Crystal, Space group, Functional, Remark, Result
Ba2ZrNbO6, "Fm-3m, no. 225", MACE-MPA-0 (machine-learned potential), -, G_VRH 75.52 GPa; Hill-averaged Young's modulus 194.0 GPa; elastic constant C11 277.3 GPa; elastic constant C12 86.41 GPa; elastic constant C44 64.54 GPa; Hill-averaged Poisson ratio 0.284
Ni2NCl, P-4m2, LDA, doubtful: it includes the strain energy of another functional's geometry, formation enthalpy -0.18 eV/atom